r²SCAN-L run on intermetallic MnFe2Ni5 [Cmmm] finished: magnetic moment per atom = 1.46 μ_B/atom
DFT (r2SCAN) run on intermetallic Fe13Ni [Amm2], (100) plane strained biaxially by +1.5% (remark: doubtful: it relaxed to a cell whose proportions differ from the given one's by over 8%) finished: magnetic moment per atom = 2.67 μ_B/atom